Simulation summary

crystal, case, functional, remark, "surface energy (mean of both faces, relative to the crystal and free HCl and H2O at 0 K) [J/m2]", energy relative to the bulk β (C2/m) phase and free HCl and H2O at 0 K [meV per cation], "energy change from the bare film (per O replaced by 2 Cl, taking up HCl and giving off H2O, negative if favorable) [eV]", magnitude of the difference between its faces' vacuum levels [eV]
unsupported (-201) thin film of β-phase (C2/m) Ga2O3 with a thickness of 6 cation layers, "(2×1) cell, 1 × (O replaced by 2 Cl) on each face per 45 Å² cell, indexed on a 12.2 × 3.0 × 5.8 Å cell", PBEsol on r2SCAN+rVV10 geometries, not checked against measurements, 0.4, 82.9, -1.565, 0.00